r²SCAN run on orthorhombic V₃B₄ in Immm, on the lattice of Ti3B4 finished: electron-phonon coupling parameter = 0.375, conduction-electron mean free path at 300 K = 5.118 nm
GGA-PBEsol run on LaPdGa in Imm2 finished: electron-phonon coupling parameter = 0.513, conduction-electron mean free path at 300 K = 4.118 nm